First-principles data

compound & space group & system & theory & remark & result \\
\hline
Pd7Cu & Fm-3m & - & SevenNet-0 (machine-learned potential) & - & Voigt–Reuss–Hill shear modulus 39.71 GPa; VRH Young's modulus 110.3 GPa; elastic modulus C$_{11}$ 188.9 GPa; elastic modulus C$_{12}$ 152.8 GPa; elastic modulus C$_{44}$ 66.76 GPa; Poisson's ratio (Voigt–Reuss–Hill average) 0.389 \\
A-type promethium oxide & - & - & vdW-DF-C09 & - & atomic volume 14.9 Å3/atom \\
TaMo15 & Pm-3m & - & PET-OMAD-S (machine-learned potential) & without LO-TO splitting & ω$_{max}$(Γ) 258 cm^-1 \\
Mo$_{3}$S$_{4}$Se$_{2}$ & Cm, #8 & at p = 6 GPa & GW (G0W0 from HSE06) & - & calculated E$_{g}$^dir 1.486 eV \\